Computed values

ωB97M-V with measured sublimation enthalpies gives the reaction MoBr4(g) + 2 chd(g) → Mo(s) + 2 C6H6(g) + 4 HBr(g) (chd: 1,3-cyclohexadiene) (remark: this method missed its lab check) a reaction enthalpy at 298 K of -0.80 eV.

CCSD(T) with measured sublimation enthalpies predicts that the reaction Ru(C6H6)(chd)(g) + 24 H2O(g) → Ru(s) + 12 CO2(g) + 31 H2(g) (chd: 1,3-cyclohexadiene) has a reaction enthalpy at 298 K of 9.33 eV.